Computed values

- YAl2 in Fd-3m: GGA-PBE average volume per atom 20 Å3/atom